DFT results

r2SCAN+rVV10 predicts that 6-atom Mg cluster on α-cristobalite SiO2(101) with 4.9 F per 100 Å² (most stable structure that is 3D or stands on the surface) has a shortest Mg-Mg distance in the cluster of 2.90 Å, a min. distance to a surface fluorine atom of 3.12 Å, a net Bader charge of the cluster of 0.23 e, a net Hirshfeld spin moment of the cluster of 0.0 Bohr magnetons and an E_adh, frozen free-cluster reference (positive = bound) of 0.46 eV.

HSE06 predicts that the Sc_Hf–C_O complex in HfO2 (space group Pca2_1, #29) (charge state 0, total spin 1/2, O site with CN = 3 (avg. O–Hf 2.10 Å), point group ≈ C1) (remark: this charge is never the stable one; the electron may be partly the host's own) has a N↑ − N↓ summed over all C atoms of 0.62 electrons, a N↑ − N↓ summed over all Hf atoms of 0.13 electrons, a N↑ − N↓ summed over all O atoms of 0.23 electrons and a N↑ − N↓ summed over all Sc atoms of 0.02 electrons.